First-principles data

Within r²SCAN, PbPdP2O7 (Pnma) is found to have a bulk over shear modulus of 1.81, a longitudinal sound speed of 3.96 km/s, a transverse sound speed of 2.23 km/s, a mean sound speed of 2.49 km/s, a Debye temperature of 310 K and a minimum lattice thermal conductivity of 0.82 W/(m K).
Within r²SCAN, YMg5 (P-62m) is found to have a permittivity at 633 nm (ε1) of -9.6 and a permittivity at 633 nm (ε2) of 21.
Within r²SCAN+U, Hg3MoSe2F6 (P-1) is found to have a magnetic moment of 0.2 μB/atom.
Ba3As4O (P21/c) was studied in HSE, where its theoretical least direct gap equals 1.03 eV and its theoretical band gap with spin-orbit coupling equals 0.96 eV.